| compound | case | theory | Hirshfeld atomic charge of La [e] | charge on each bromine atom by Hirshfeld partitioning [e] | net Hirshfeld spin population at the La site | Hirshfeld spin population on each Br atom |
|---|---|---|---|---|---|---|
| gaseous LaBr2 | name: lanthanum dibromide | ωB97X-D3(BJ) | 0.59 | -0.29 | 0.96 | 0.02 |